Calculated properties

[r2SCAN] hexagonal lanthanum oxide, V_{O}–Si_{La}, charge +3, on the O site with 6 La at 2.73 Å and the O site with 4 La at 2.37 to 2.45 Å (remark: such values missed their lab check): defect-induced change in the 1s binding energy of one oxygen atom 1.5 Å from the center of the defect (initial-state model, relative to the perfect crystal) = 0.27 eV, defect-induced change in the 1s binding energy of one oxygen atom 2.4 Å from the center of the defect (initial-state model, relative to the perfect crystal) = 0.82 eV, defect-induced change in the 1s binding energy of one oxygen atom 3.2 Å from the center of the defect (initial-state model, relative to the perfect crystal) = 0.82 eV, defect-induced change in the 1s binding energy of one oxygen atom 3.8 Å from the center of the defect (initial-state model, relative to the perfect crystal) = 0.32 eV, defect-induced change in the 1s binding energy of one oxygen atom 4.3 Å from the center of the defect (initial-state model, relative to the perfect crystal) = 0.45 eV, defect-induced change in the 1s binding energy of one oxygen atom 4.5 Å from the center of the defect (initial-state model, relative to the perfect crystal) = 0.76 eV
[B3LYP-D4/C-PCM with no outer waters] aqueous [WO3Cl2]³⁻ ion, trigonal bipyramidal, doublet: bond length d(W-Cl) = 2.554 Å, shortest W=O bond length = 1.819 Å, longest tungsten–oxo bond length = 1.880 Å